Compound; Space group; System; Theory; Result
wurtzite BN; -; platinum atom occupying a boron lattice site, sublattice concentration 1/24; r²SCAN; "unit-cell edge length a 2.605 Å; cell length c 4.234 Å; doped-site bond distance d_avg, averaged over the 4 nearest neighbours 1.956 Å; relative change in volume per atom 5.208 %"
ScRh6As4; P-6m2; antimony atom occupying an arsenic lattice site (9-fold site), sublattice concentration 1/12; r²SCAN; "unit-cell edge length a 7.277 Å; cell length c 3.706 Å; doped-site bond distance d_avg, averaged over the 9 nearest neighbours 2.633 Å; relative change in volume per atom 1.502 %"
BaIrAlO6; P312; -; r²SCAN; "unit-cell edge length a 5.094 Å; cell length c 5.683 Å; ρ 5.883 g cm⁻³; mean nearest-neighbour (NN) spacing 1.981 Å; shortest interatomic distance d_min 1.890 Å"
geikielite (MgTiO3); R-3; C substituting for O, 1 in 24; HSE; "unit-cell edge length a 5.061 Å; cell length c 14.00 Å; doped-site bond distance d_avg, averaged over the 4 nearest neighbours 2.157 Å; relative change in volume per atom 1.447 %"